## WOF4 on Si-terminated tetragonal WSi2(112) with 18.5 preadsorbed W atoms per nm², surface cell area 1.24 nm²
rev-vdW-DF2 results
remark: this method missed its lab check on clean surfaces; an adsorbed state may be short-lived; it may split as it lands; the layer is metastable
adsorption energy E_ads (negative = bound): -5.42 eV

## SiH(NMe2)3 adsorbed on hydroxylated bixbyite In2O3(111), with 3.4 bridging OH per nm², molecularly adsorbed at 0.56 per nm²
r²SCAN+rVV10 results
remark: not checked against measurements; at best metastable, as a reacted form is lower in r2SCAN+rVV10
adsorption energy (negative if bound): -1.22 eV

## (CH3)3CNH2 adsorbed on the Ru(0001) surface precovered with 11.8 × 10^14 F atoms/cm², surface cell area 1.02 nm²
optB88-vdW//rev-vdW-DF2 results
remark: the same calculation in rev-vdW-DF2 missed its lab check on clean surfaces
adsorption energy E_ads (negative = bound): -2.04 eV
adsorption energy penalty vs. the clean surface (positive = weaker binding): -0.56 eV

## atomic F adsorbed on Al/Rh-terminated RhAl(110) precovered with 15.8 Al per nm², 1.01 nm² cell
r²SCAN+rVV10//rev-vdW-DF2 results
remark: the same calculation in rev-vdW-DF2 missed its lab check on clean surfaces; the surface itself rearranges
adsorption energy E_ads (negative = bound): -5.40 eV
adsorption energy penalty vs. the clean surface (positive = weaker binding): -0.85 eV

## Rh(acac)(cod) adsorbed on Rh(111) precovered with 5.1 O per nm², 1.57 nm² cell, acac: acetylacetonate, cod: 1,5-cyclooctadiene
r²SCAN+rVV10//rev-vdW-DF2 results
remark: the same calculation in rev-vdW-DF2 missed its lab check on clean surfaces; the slab's lower magnetic state isn't used
adsorption energy E_ads (negative = bound): -2.68 eV
adsorption energy penalty vs. the clean surface (positive = weaker binding): 0.69 eV

## CO(ads) on (Al,Co)-terminated CoAl(110) with preadsorbed Al (13.2 nm⁻²), surface cell area 0.91 nm²
RPBE//rev-vdW-DF2 results
remark: the same calculation in rev-vdW-DF2 missed its lab check on clean surfaces
adsorption energy E_ads (negative = bound): -0.65 eV
adsorption energy penalty vs. the clean surface (positive = weaker binding): 1.25 eV

## B2H6 on Si(111) terminated by one Cl atom per surface Si atom, molecularly adsorbed at 0.87 per nm²
r²SCAN+rVV10 results
remark: not checked against measurements
adsorption energy (negative if bound): -0.19 eV

## Ni(Me-amd)2 adsorbed on Ni/Si-terminated NiSi(111) precovered with 5.2 Cl per nm², 1.54 nm² cell, Me-amd: N,N'-dimethylacetamidinate
optB88-vdW//rev-vdW-DF2 results
remark: the same calculation in rev-vdW-DF2 missed its lab check on clean surfaces; the layer rearranges into a higher form than its reference, and a lower one may exist; the search may have missed a lower arrangement of the layer
adsorption energy E_ads (negative = bound): -4.04 eV
adsorption energy penalty vs. the clean surface (positive = weaker binding): 0.92 eV

## IrCl(CO)3 adsorbed on Al/Ir-terminated IrAl(110) precovered with 2.0 CH3CH(CH2)CH3 per nm², 1.02 nm² cell
optB88-vdW//rev-vdW-DF2 results
remark: the same calculation in rev-vdW-DF2 missed its lab check on clean surfaces; a bond is so stretched that an adsorbate may be little more than its pieces; an adsorbed state may be short-lived; it may split as it lands
adsorption energy E_ads (negative = bound): -3.46 eV

## BCl3 adsorption complex on clean Nb(110), molecularly adsorbed at 0.81 per nm²
vdW-DF2 results
remark: the same calculation in r2SCAN+rVV10 missed its lab check; at best metastable, as a reacted form is lower in r2SCAN+rVV10
adsorption energy (negative if bound): -1.48 eV

## AlH(CH3)2 adsorbed on Al-terminated Al3Ta(110) precovered with 3.6 N(CH3)2 per nm², 1.4 nm² cell
RPBE//rev-vdW-DF2 results
remark: the same calculation in rev-vdW-DF2 missed its lab check on clean surfaces
adsorption energy E_ads (negative = bound): 0.31 eV
adsorption energy penalty vs. the clean surface (positive = weaker binding): 1.32 eV

## AlI3 adsorbed on Al-terminated γ-TiAl(110) precovered with 4.4 N(CH3)2 per nm², 1.37 nm² cell
optB88-vdW//rev-vdW-DF2 results
remark: the same calculation in rev-vdW-DF2 missed its lab check on clean surfaces; the surface itself rearranges; the layer rearranges into a higher form than its reference, and a lower one may exist
adsorption energy E_ads (negative = bound): -1.03 eV